Calculated properties

r2SCAN+D4 run on K3Cu2AgC6 (C2/m) finished: mean electronic relative permittivity = 3.629, long-wavelength refractive index (mean over directions) = 1.905
SOGGA run on SrInGaSnO6 (R3) finished: mean electronic relative permittivity = 4.562, long-wavelength refractive index (mean over directions) = 2.136, birefringence (extraordinary less ordinary index) = -0.025
DFT-PBEsol run on TeSe3O12 (P2), strained +3% in shear between [001] and [010] (remark: doubtful) finished: mean electronic relative permittivity = 5.065, long-wavelength refractive index (mean over directions) = 2.251
LDA+U run on CsZn2BO3Cl2 (R32) finished: mean electronic relative permittivity = 2.546, long-wavelength refractive index (mean over directions) = 1.595, birefringence (extraordinary less ordinary index) = 0.002
r2SCAN+D4 run on K2CaBr4 (C2/m) finished: mean electronic relative permittivity = 2.730, long-wavelength refractive index (mean over directions) = 1.652
DFT-r2SCAN run on Ca2ZrTiN4 (P4mm) (remark: doubtful: two programs disagree under PBEsol) finished: mean electronic relative permittivity = 6.814, long-wavelength refractive index (mean over directions) = 2.610
DFT-PBEsol run on B4As3P (P-43m) (remark: doubtful) finished: mean electronic relative permittivity = 9.797, long-wavelength refractive index (mean over directions) = 3.130
r2SCAN+D3(BJ)-ATM run on SnC (P3m1) (remark: doubtful) finished: mean electronic relative permittivity = 9.360, long-wavelength refractive index (mean over directions) = 3.059